With DSH, we obtain for nitrate of potash (Pmmn, no. 59) a calculated direct band gap of 9.020 eV.

With DFT-HSE06, we obtain for MgBe4S2Se3 (Imm2) a calculated direct band gap of 3.509 eV.